formula	space group	system	theory	remark	surface energy σ [J m-2]
Li$_{12}$Na$_3$KSi$_4$O$_{16}$	No. 87	(101) facet	r²SCAN	may be polar	0.9
Al$_{15}$Ag$_{16}$BTe$_8$Se$_{24}$	No. 1	(112) facet	r²SCAN	-	0.4
spinel CdLa$_2$Se$_4$	-	(210) facet	r2SCAN+rVV10	-	0.6
PtTa$_{11}$Si$_{24}$	No. 5	(021) facet	r²SCAN	-	2.0
Nb$_2$Sn$_2$O$_7$	No. 12	(010) facet	r²SCAN	-	0.2
FeTbSi	No. 129	(001) facet	r2SCAN+rVV10	-	1.0
In$_{32}$PtHg$_7$Se$_{24}$	No. 1	(101) facet	r2SCAN+rVV10	perhaps lowered by a distortion	0.4
Ga$_2$Co$_{15}$Sm$_2$	No. 166	(12-32) facet	r²SCAN	-	2.0